{"formula": "Ba2AgO2Br", "sg": "R-3m", "xc": "r2SCAN+rVV10", "average Bader volume of Ag [Å^3]": 32.0, "average Bader volume of Ba [Å^3]": 27.1, "average Bader volume of O [Å^3]": 17.3, "average Bader volume of Br [Å^3]": 38.9}
{"formula": "MnPt5", "sg": "Cmmm", "xc": "DFT (r2SCAN)", "electric field gradient V_zz at Mn [×10²¹ V/m²]": 1.02, "η of the EFG at Mn": 0.06, "magnitude of the Mn quadrupole coupling constant [MHz]": 8.16, "highest Mn NQR frequency [MHz]": 2.45}
{"formula": "InCr5Se8", "sg": "Cm", "xc": "r2SCAN shifted to the HSE06 gap", "refractive index at 589 nm at 17° to the c axis": 3.09, "index of refraction for b-polarized light (589 nm)": 3.51, "index of refraction at 589 nm along a principal axis tilted 32° from a": 3.99}
{"formula": "SrRh5Sb3", "sg": "Cmcm", "xc": "DFT (r2SCAN)", "σ_abs/V for a small spherical nanoparticle in water at λ = 400–700 nm [μm²/μm³]": 19, "σ_abs/V for a small spherical nanoparticle in water at λ = 700–1350 nm [μm²/μm³]": 4.8}
{"formula": "La2Pd5Ag", "sg": "I4/mmm", "xc": "DFT (r2SCAN)", "Re(ε) at 633 nm": 13, "imaginary dielectric function ε_2(633 nm)": 21}
{"formula": "Cu2MgAsSe4", "sg": "I-42m", "xc": "DFT (r2SCAN)", "minimum copper–selenium bond distance d_min [Å]": 2.40, "minimum arsenic–selenium bond distance d_min [Å]": 2.53, "minimum magnesium–selenium bond distance d_min [Å]": 2.59}
{"formula": "BaPbTeO6", "sg": "P312", "xc": "DFT (r2SCAN)", "number of 5p electrons per barium atom in filled states": 5.9, "VBM-referenced center of mass of the occupied Ba 5p partial DOS [eV]": -9.97, "number of 6s electrons per lead atom in filled states": 0.9, "VBM-referenced center of mass of the occupied Pb 6s partial DOS [eV]": -6.64, "number of 6p electrons per lead atom in filled states": 0.9, "VBM-referenced center of mass of the occupied Pb 6p partial DOS [eV]": -3.16}
{"formula": "Y13Co2", "sg": "P-1", "xc": "DFT (r2SCAN)", "electron population outside the atomic regions per formula unit": 0.74}
{"formula": "Mg6ZnCoO8", "sg": "P4/mmm", "xc": "r2SCAN+U", "compression modulus [GPa]": 173}
{"formula": "KH2Cl3", "sg": "C2/c", "xc": "DFT (r2SCAN)", "mean Bader effective charge Q_B of K [e]": 0.89, "mean Bader effective charge Q_B of H [e]": 0.40, "mean Bader effective charge Q_B of Cl [e]": -0.56}
{"formula": "CuVP2S6", "sg": "P1", "xc": "r2SCAN+rVV10", "intralayer hole effective mass [m0]": 2.6, "DOS effective mass m*_DOS (holes) [m0]": 2.7, "300 K effective density of valence-band states N_V [cm^-3]": 1.1e+20, "valence-band separation E_v1 − E_v2 within the VBM spin channel [eV]": 0.18, "energy offset to the valence-band maximum of the other spin channel [eV]": 0.46}
{"formula": "V3OF11", "sg": "P1", "xc": "r2SCAN+U+rVV10 shifted to the HSE06 gap", "photon energy at which the direct absorption coefficient reaches 1 μm⁻¹ [eV]": 3.56, "calculated energy difference ΔE (absorption onset minus band gap) [eV]": 0.05, "photon energy at which the direct absorption coefficient reaches 10 μm⁻¹ [eV]": 4.09, "589 nm absorption coefficient due to k-conserving transitions [per μm]": 0.00, "ideal solar conversion efficiency of a 0.5 micron thick PV cell without phonon-assisted absorption [%]": 1.0}
{"formula": "CsLi2AcSb2", "sg": "P-3m1", "xc": "r2SCAN+rVV10", "electric field gradient V_zz at Cs [×10²¹ V/m²]": -9.60, "η of the EFG at Cs": 0.00, "magnitude of the Cs quadrupole coupling constant [MHz]": 0.796, "highest Cs NQR frequency [MHz]": 0.171, "electric field gradient V_zz at Li [×10²¹ V/m²]": 0.27, "η of the EFG at Li": 0.00}
{"formula": "Cs2RbAg3Sb2", "sg": "R-3m", "xc": "r2SCAN+rVV10 shifted to the HSE06 gap", "refractive index extrapolated to infinite wavelength": 2.71, "optical dielectric constant": 7.35, "refractive index n (λ = 589 nm)": 3.46, "long-wavelength birefringence": 0.071, "optical birefringence at 589 nm": 0.107, "photon energy at which the direct absorption coefficient reaches 1 μm⁻¹ [eV]": 2.24}
{"formula": "Rb2CoSe2", "sg": "Ibam", "xc": "r2SCAN+rVV10", "conduction-band density-of-states effective mass [m0]": 15, "effective density of states in the conduction band at 300 K [cm^-3]": 1.5e+21, "energy difference from the first conduction band to the next with the same spin [eV]": 0.05, "m_h* [m0]": 3.6, "DOS effective mass m*_DOS (holes) [m0]": 10, "300 K effective density of valence-band states N_V [cm^-3]": 8.4e+20}
{"formula": "TlNp2Br6", "sg": "C2/m", "xc": "r2SCAN+rVV10 shifted to the HSE06 gap", "refractive index at 589 nm at 17° to the c axis": 1.97, "index of refraction for b-polarized light (589 nm)": 2.05, "index of refraction at 589 nm along a principal axis tilted 15° from a": 2.17}